SiB3(110) covered by MgAg(111) / r²SCAN+rVV10 with HSE06 band edges (remark: this method failed a lab check: a barrier's change between two metals on one substrate) / n-type Schottky barrier: 0.73 eV / p-type Schottky barrier: 1.46 eV
HgMgSe (Hg content 68.75%)/CdSe heterojunction, strained to GaSb (001) / HSE06 + SOC / band offset CBM(CdSe) − CBM(Hg0.6875Mg0.3125Se): 0.479 eV / band offset VBM(Hg0.6875Mg0.3125Se) − VBM(CdSe): 0.202 eV / computed band gap of Hg0.6875Mg0.3125Se: 0.707 eV / computed band gap of CdSe: 1.388 eV
Y2In contact on InGaP2(001) / r²SCAN / interface energy: -1.79 J m-2
Sr2PdO3(001)/BaMg2Sb2(0001) / r²SCAN+rVV10 with HSE06 band edges / band offset VBM(Sr2PdO3) − VBM(BaMg2Sb2): -1.36 eV / band offset CBM(Sr2PdO3) − CBM(BaMg2Sb2): -0.49 eV
Cd(10-10)/MoS2 monolayer contact / r²SCAN+rVV10 / vacuum level (VL) shift due to the added sheet: 0.437 eV
ferroelectric orthorhombic ZrO2(100)/Si2N2O(110) / r²SCAN+rVV10 with HSE06 band edges / band offset VBM(ZrO2) − VBM(Si2N2O): -1.34 eV / band offset CBM(ZrO2) − CBM(Si2N2O): -2.49 eV
P6/mmm MgB2(10-11) on P42/mnm TiO2(100) / r²SCAN+rVV10 with HSE06 band edges (remark: this method failed a lab check: a barrier's change between two metals on one substrate) / n-type Schottky barrier: 0.45 eV / p-type Schottky barrier: 2.92 eV
Sn3Co on amorphous ZrO2 / r²SCAN (remark: a learned potential made the glass; this method failed a lab check: effective work function on HfO₂) / effective workfunction Φ_eff: 4.220 eV